{"formula": "amorphous SiO₂ with a monoclinic HfO₂(001) overlayer", "case": "O atom (bonded to 1 Si at 1.58 Å and 1 Hf at 2.03 Å with an angle of 114°; 3.2 Å from the defect's centre; 0.3 Å into the amorphous SiO2 from the interface) at an O vacancy with 2 Al in place of 2 Hf beside it (charge 0; 1.3 Å into the monoclinic HfO2 from the interface) in a stack", "xc": "PBEsol ΔSCF on HSE06 geometries", "remark": "atoms' shifts narrowly missed their lab check; one small model of the interface; includes this model's interface dipole", "O 1s BE shift vs. the mean BE inside defect-free m-HfO₂ [eV]": -0.03, "O 1s binding energy shift due to initial-state effects, taking as reference the mean line inside the defect-free monoclinic HfO₂ layer [eV]": -0.88, "O 1s core-level shift due to final-state effects, taking as reference the mean line inside the defect-free monoclinic HfO₂ layer [eV]": 0.85}